First-principles data

Nb3Mo5 (space group Im-3m) by DFT-r2SCAN → intraband plasma frequency Ωp 7.8 eV, rms Fermi velocity 0.87 ×10⁶ m/s, total DOS at the Fermi level (both spins) 0.50 per eV per atom, Eliashberg coupling constant λ 0.26, transport EPC parameter 0.25, phonon energy ħω where cumulative λtr(ω) reaches λtr/2 25 meV